Computed values

Calculations on hexagonal Mo4AuGeC2 in P-6m2, #187 with DFT-PBEsol yield an E_form of -0.09 eV atom⁻¹.
Calculations on tetragonal CoPtRu2Al4 in P4mm, #99 with SevenNet-0 (machine-learned potential) yield a lowest zone-centre optic mode frequency (negative when imaginary) of 59.33 cm^-1.
With DFT-r2SCAN, we obtain for tetragonal RhIn3 in P4_2/mnm, #136 (+2.25% biaxial strain in the (110) plane, other dimensions held) a mean NN distance of 2.693 Å, a shortest In nearest-neighbour distance of 2.659 Å and a longest In–X distance (X = first-shell neighbor) of 2.826 Å.
Calculations on tetragonal K2BaPtO4 in I-4m2, #119 (+2% biaxial strain in the (001) plane) with DFT-r2SCAN (remark: doubtful: two programs disagree under PBEsol) yield a reflectance at 589 nm of 14.66 %, a refractive index at 589 nm of 1.239 and an extinction coefficient at 589 nm of 0.891.
Calculations on monoclinic Y3PS2 in C2/m, #12 (C2/m order) with vdW-DF2 yield an average DOS within approximately ±0.4 eV of the Fermi level of 0.381 states/eV per atom.
With TM, we obtain for trigonal Eu2GeN2O2 in P-3m1, #164 a calculated band gap of 0.00 eV.
Calculations on tetragonal Fe6Ga2N in P4/mmm, #123 (+2.4% biaxial strain in the (001) plane, other dimensions held) with DFT-HSE06 yield a magnetic moment per atom of 1.75 μB per atom.
Calculations on orthorhombic VNO2Cl6 in Cmmm, #65 with HSE06+D3 yield a density of 2.278 g cm⁻³, a mean NN distance of 1.904 Å, a unit-cell edge length a of 7.747 Å, a cell length b of 8.830 Å, a cell parameter along the c axis of 6.598 Å and an average distance from the Cl site to its first coordination shell of 2.241 Å.
Calculations on monoclinic NaCuIn2Se2Te2 in C2, #5 with DFT-r2SCAN yield a hole effective mass mh* harmonically averaged over directions of 0.284 m_0.
With DFT-PBEsol, we obtain for orthorhombic LiSb3O4F2 in Amm2, #38 (remark: without LO-TO splitting) an ω_max(Γ) of 648 cm^-1.
With DFT-r2SCAN, we obtain for monoclinic CoPtNi4 in C2/m, #12 an average DOS within approximately ±0.2 eV of the Fermi level of 0.898 states/eV per atom, a spin polarization ratio near the Fermi energy of -68.80 % and a largest atomic spin magnetic moment of 2.011 μB.
Calculations on monoclinic K2Ge2Br4ICl in Pm, #6 with SevenNet-l3i5+D3(BJ) (machine-learned potential) yield a volume of 33.8 Å^3/atom.
Calculations on tetragonal Gd2CuO4 in I4/mmm, #139 (at 8 GPa) with r2SCAN-L yield an average DOS within approximately ±0.2 eV of the Fermi level of 0.101 states/eV per atom, a spin polarization ratio near the Fermi energy of 7.45 % and a largest atomic spin magnetic moment of 6.724 μB.
Calculations on trigonal GePb11 in P31m, #157 with DFT-PBEsol yield an E_form of 0.35 eV atom⁻¹.
Calculations on Rb2KIn3Sb2 in R-3m with DFT-PBEsol yield an E_form of -0.13 eV atom⁻¹.
With OFR2, we obtain for tetragonal Sr2PdLi in P4/mmm, #123 a calculated band gap of 0.00 eV.
With DFT-HSE06, we obtain for tetragonal Ag2BaNb2O7 in I4/mmm, #139 a calculated lowest direct bandgap of 2.993 eV and a hole effective mass mh* harmonically averaged over directions of 1.536 m_0.
Calculations on rhombohedral HfV3O6 in R-3, #148 (-0.8% biaxial strain in the (0001) plane) with DFT-HSE06 yield a volume of 11.6 Å^3/atom.
With DFT-PBEsol, we obtain for cubic NbCoCu4 in F-43m, #216 an E_form of 0.08 eV atom⁻¹.
Calculations on HfZr2S3Se3 in R3 with DFT (LDA) yield a calculated lowest direct bandgap of 1.208 eV.
Calculations on hexagonal PuIr3B2 in P6/mmm, #191 (+1.6% biaxial strain in the (0001) plane) with DFT-PBEsol yield an average DOS within approximately ±0.2 eV of the Fermi level of 1.035 states/eV per atom, a spin polarization ratio near the Fermi energy of 89.44 %, a largest atomic spin magnetic moment of 4.809 μB, an E_strain of 9.274 meV atom⁻¹ and an average in-plane normal stress (+ tensile, − compressive) of 7.016 GPa.
Calculations on rhombohedral In4Ga2AlP7 in R3m, #160 with SCAN+rVV10 (remark: doubtful: it includes the strain energy of another functional's geometry) yield an E_form of -0.38 eV atom⁻¹.
With PBE+U, we obtain for rhombohedral Na5CrNi4O10 in R-3m, #166 a magnetic moment per atom of 0.35 μB per atom.
Calculations on rhombohedral Sc2InS in R-3m, #166 (+3% uniaxial strain along [1-100]) with DFT-PBEsol yield an average DOS within approximately ±0.2 eV of the Fermi level of 0.498 states/eV per atom, a mean carrier speed at the Fermi energy of 3.946 10⁵ m/s, an E_strain of 5.399 meV atom⁻¹ and a σ (uniaxial, tension positive) of 2.764 GPa.